| Crystal | Case | Functional | Remark | X-ray absorption onset E_onset at the O K edge (0.25 Mb criterion) [eV] | O K-edge XAS centroid (528–548 eV) [eV] | E_peak (O K-edge XAS, peak 1 of 4) [eV] | Energy of the 2nd of 4 maxima in the oxygen K-edge X-ray absorption spectrum [eV] | O K-edge photoabsorption peak location (no. 3 of 4) [eV] | O K-edge XAS peak position (4th of 4 peaks) [eV] |
|---|---|---|---|---|---|---|---|---|---|
| amorphous phase of InGaZnO₄ (270 K/ps quench) | O atom (neighbours In at 2.09 Å (which has 3 O), In at 2.20 Å (5 O), In at 2.30 Å (6 O); 3.23 Å from the defect) at an O vacancy (charge 0; the missing O was bonded to 3 In and 1 Ga; nearest metals In at 1.5 Å, In at 2.1 Å, In at 2.4 Å, Ga at 2.8 Å and In at 3.7 Å), broadening width 1 eV, energies corrected to reproduce the experimental peak in ZnO | r2SCAN with half a core hole | such values missed their lab check; a learned potential made the glass | 530.24 | 537.86 | 533.2 | 537.8 | 540.8 | 544.0 |